Simulation summary

- copper sulfate (space group Pnma, No. 62), neutral copper vacancy defect, 48-atom cell, from the pure elements: PET-OMat-S (machine-learned potential) (remark: not the ground state) formation energy 2.67 eV
- Mo1 V4 Zr1 (space group F4̄3m, No. 216), neutral molybdenum vacancy defect, 24-atom cell, from the pure elements: MACE-MPA-0 (machine-learned potential) formation energy 4.30 eV
- Ga5AlP5Sb (space group Pmm2), neutral P vacancy (site 4 of 5), 24-atom cell, from the pure elements: PET-OMat-S (machine-learned potential) formation energy 2.50 eV
- In3Ga5P2Sb6 (space group Pmm2), neutral P vacancy (next to 4 Ga), 32-atom cell, from the pure elements: DFT (LDA) (remark: doubtful: it includes the strain energy of another functional's geometry) formation energy 2.17 eV